Simulation summary

At the PBEsol level, MnS$_5$Zn$_4$ (P3m1) shows a m$_h$* (harmonic average over directions) of 0.673 mₑ and a maximum atom-resolved spin moment of 4.464 μB.

According to LDA, a 2D sheet of MoO$_3$ has a m$_h$* (harmonic average over directions) of 1.141 mₑ.

According to PBEsol, defect chalcopyrite HgGa2Se4 (I-4) (+2% biaxial strain in the (001) plane, other dimensions held) has a m$_h$* (harmonic average over directions) of 0.229 mₑ, an energy difference ΔE with respect to the unstrained lattice of 4.125 meV atom⁻¹ and a mean in-plane stress (negative in compression) of 1.380 GPa.

According to PBE+SOC, CaCl2-type Br$_2$Ca has a m$_h$* (harmonic average over directions) of 0.846 mₑ.